formula & symmetry & system & theory & remark & result \\
\hline
wurtzite aluminium nitride & - & $\mathrm{Ge_{Al}}$–$\mathrm{B_{Al}}$ complex, charge 0, spin 1/2, about C1 symmetry, nucleus: N with 1 B at 1.58 Å, 2 Al at 1.93 to 1.95 Å and 1 Ge at 2.08 Å, 2.08 Å from the atom with the most spin & r2SCAN on HSE06 geometries & this charge is never the stable one & ¹⁴N quadrupole coupling constant e²qQ/h -1.19 MHz; ∫(ρ↑ − ρ↓) dV over the atom's Voronoi cell 0.215 electrons \\
cubic Zn$_4$SeS$_3$ & No. 215 & $\mathrm{O_{i}}$, ordered alloy & HSE & a lower state may be missing; a charge may not be stable; this method missed its lab check on levels & no-phonon line energy for electron trapping by the defect in charge state +1 2.71 eV; d$_{FC}$ (electron capture, initial charge state +1) 0.62 eV; avg. phonon energy (e⁻ capture at q = +1) 65 meV; lower bound to the Huang-Rhys S factor for electron capture at a centre in charge state +1 9.5; configuration-coordinate crossing-point barrier for electron capture by the +1 charge state 1.76 eV; vertical emission energy for radiative electron capture by the +1 state 2.09 eV \\
4H-carborundum & No. 186 & $\mathrm{S_{C}}$–$\mathrm{S_{C}}$ complex, 4H, q = 0, sites: C (4 Si at 1.89 Å) and C (4 Si at 1.88–1.90 Å) & r²SCAN & - & Bader partial charge q on one silicon atom lying 1.8 Å from the defect center 1.91 e; Bader charge of one Si atom 2.6 Å from the defect center (lower value of the 2 types at that distance) 1.99 e; mean net Bader charge of 2 silicon atoms located 2.6 Å from the center of the defect (algebraically higher of 2 site types there) 2.72 e; average Bader charge of 2 C atoms 2.7 Å from the defect center -2.79 e; average Bader charge of 2 C atoms 2.8 Å from the defect center -2.80 e; average Bader charge of 2 Si atoms 3.2 Å from the defect center 2.71 e \\
trigonal Ni$_2$Al$_3$ & No. 164 & cadmium diffusing by the vacancy mechanism, Cd substituting for Ni together with an Ni vacancy as the initial state, whose lowest-energy solute-vacancy complex places Cd on an Al site & RPBE on r2SCAN geometries & not checked against measurements; the host rearranges differently round the pair and the lone vacancy & solute–vacancy binding energy (positive = attractive) 0.39 eV \\